DFT results

vdW-DF3-opt2 predicts that VRh in P2/m, No. 10 ((001) biaxial strain, ε = -1%) has a density of states within about 0.2 eV of the Fermi energy of 0.724 states/eV per atom, a strain energy E_s of 3.990 meV/atom and an average in-plane stress (tensile positive) of -4.801 GPa.
r2SCAN predicts that ordered HfTe0.5Se0.5 in Imma, No. 74 (remark: doubtful: it includes the strain energy of another functional's geometry) has a ΔE_mix vs. P4/nmm HfTe and P4/nmm HfSe of 7.738 meV/atom.
AM05 gives CaZnGa2Si in Imm2 a density of states within about 0.2 eV of the Fermi energy of 0.218 states/eV per atom.
HSE06 predicts that SrAu2Al in R-3m, No. 166 has a density of states within about 0.2 eV of the Fermi energy of 0.372 states/eV per atom and an average Fermi velocity of 8.899 10⁵ m/s.
SevenNet-0 (machine-learned potential) predicts that Sc3Zn2Cd in P4/mmm has a volume of 20.0 Å³/atom.
MACE-MPA-0 (machine-learned potential) predicts that HgZn3S2Se2 in Pm, No. 6 (remark: without LO-TO splitting) has a highest phonon wavenumber at q = 0 (without LO–TO splitting) of 291 cm-1.
PBEsol gives Nb6MoW5 in Imm2, No. 44 a volume of 16.4 Å³/atom.
r2SCAN predicts that KAlTe2 in C2, No. 5 (lattice parameters set to KAlSe2 values) (remark: without LO-TO splitting) has a highest phonon wavenumber at q = 0 (without LO–TO splitting) of 415 cm-1.